Simulation summary

| crystal | case | theory | volume per cation [Å^3] | unit-cell c/a ratio |
|---|---|---|---|---|
| Ga0.75Sc0.25N:Gd (8.33 cat%), layered hexagonal structure with the layers fixed flat | cell and ions relaxed to zero stress, single Ga32Sc12Gd4N48 SQS cell | r2SCAN+rVV10 | 24.22 | 1.331 |